Simulation summary

DFT (r2SCAN) predicts that kesterite Ag₂ZnSiS₄ has a shear modulus of 19 GPa and a Young's modulus of 53 GPa.
DFT (r2SCAN) gives Fe2Rh3Zn (space group P-3m1) a shear modulus of 104 GPa and a Young's modulus of 268 GPa.
r²SCAN+rVV10 predicts that CsNaAgSb (space group P-3m1) has a shear modulus of 14 GPa and a Young's modulus of 33 GPa.
r²SCAN+rVV10 predicts that monoclinic vanadium antimonate (VSbO₄) (space group P2₁/c) has a shear modulus of 18 GPa and a Young's modulus of 44 GPa.
r²SCAN+rVV10 predicts that triclinic BiMo₂O₇F (space group P-1) has a shear modulus of 37 GPa and a Young's modulus of 90 GPa.
When Al2SiO5 (P-1) is measured, the shear modulus is 96.6 GPa (kyanite, 298 K). When Al2SiO5 (sillimanite, Pnma) is measured, the Young's modulus is 236 GPa (single crystal, isotropic average). DFT (r2SCAN) gives kyanite (Al₂SiO₅) a shear modulus of 134 GPa and a Young's modulus of 327 GPa.
DFT (r2SCAN) predicts that cubic ZrTaCo₄ (space group F-43m) has a shear modulus of 80 GPa and a Young's modulus of 212 GPa.
DFT (PBEsol) gives tetragonal TaMo₂Ga (space group P4/nmm) a shear modulus of 59 GPa and a Young's modulus of 160 GPa.
DFT (r2SCAN) predicts that monoclinic SrPb₂Cd₂S₃F₄ (space group C2) has a shear modulus of 22 GPa and a Young's modulus of 57 GPa.
DFT (r2SCAN) gives triclinic Sn₂(AsO₄)(PO₄)(OH)₂·2H₂O (space group P1) a shear modulus of 39 GPa and a Young's modulus of 89 GPa.
DFT (r2SCAN) gives trigonal Hf₂TaGaC₂ (space group P-3m1) a shear modulus of 118 GPa and a Young's modulus of 291 GPa.
DFT (r2SCAN) gives triclinic Tl₄ZrO₄ (space group P-1) a shear modulus of 8 GPa and a Young's modulus of 23 GPa.
r²SCAN+rVV10 predicts that monoclinic Pt₂Sb₃Te (space group Pm) has a shear modulus of 46 GPa and a Young's modulus of 120 GPa.
r²SCAN+rVV10 predicts that tetragonal MgCdSn₂As₄ (space group I-4) has a shear modulus of 25 GPa and a Young's modulus of 65 GPa.
r²SCAN+U gives Ba16LaCu7TaTe7O48 (space group P4/mmm) a shear modulus of 63 GPa and a Young's modulus of 161 GPa.
DFT (r2SCAN) gives Pt2Si3 (space group Pnma) a shear modulus of 82 GPa and a Young's modulus of 210 GPa.
r²SCAN+U predicts that brownmillerite dicalcium ferrite has a shear modulus of 60 GPa and a Young's modulus of 158 GPa.
DFT (r2SCAN) gives trigonal Cd₄Ti₅N₄ (space group P-3m1) a shear modulus of 80 GPa and a Young's modulus of 199 GPa.
DFT (r2SCAN) predicts that rhombohedral potassium hexafluoroarsenate(V) (KAsF₆) (space group R-3m) has a shear modulus of 10 GPa and a Young's modulus of 26 GPa.
DFT (r2SCAN) gives monoclinic strontium pyrotantalate (Sr₂Ta₂O₇) (space group P2₁/c) a shear modulus of 76 GPa and a Young's modulus of 189 GPa.
DFT (r2SCAN) predicts that Ga2Mo3O12 (space group R-3) has a shear modulus of 21 GPa and a Young's modulus of 48 GPa.
DFT (r2SCAN) gives monoclinic Sc₆AsS₃ (space group P2₁/m) a shear modulus of 49 GPa and a Young's modulus of 125 GPa.
DFT (r2SCAN) predicts that hexagonal Pt₄Ag₃Au₅ (space group P-62m) has a shear modulus of 41 GPa and a Young's modulus of 113 GPa.
DFT (r2SCAN) predicts that cubic LiVO₂ (space group Fd-3m) has a shear modulus of 94 GPa and a Young's modulus of 231 GPa.
DFT (r2SCAN) gives Y-124 (Y-124) a shear modulus of 50 GPa and a Young's modulus of 132 GPa.
DFT (r2SCAN) gives monoclinic neodymium orthoantimonate (NdSbO₄) (space group C2/c) a shear modulus of 73 GPa and a Young's modulus of 188 GPa.
DFT (r2SCAN) predicts that trigonal HgW₂Se₂S₂ (space group P-3m1) has a shear modulus of 23 GPa and a Young's modulus of 58 GPa.
DFT (r2SCAN) gives tetragonal CaMgCd₂Te₄ (space group I-4) a shear modulus of 9.2 GPa and a Young's modulus of 25.4 GPa.
DFT (r2SCAN) predicts that tetragonal CaY₄O₄TeF₄ (space group P4/mmm) has a shear modulus of 51 GPa and a Young's modulus of 131 GPa.
r²SCAN+rVV10 predicts that monoclinic AuIn₁₁Si₁₂Se₃₆ (space group C2) has a shear modulus of 18 GPa and a Young's modulus of 45 GPa.
r²SCAN+rVV10 predicts that Ca7YCu6O12Cl4 (space group Amm2) has a shear modulus of 55 GPa and a Young's modulus of 138 GPa.
DFT (r2SCAN) predicts that trigonal Ti₁₉Ge₂S₃₆ (space group P-3m1) has a shear modulus of 32 GPa and a Young's modulus of 75 GPa.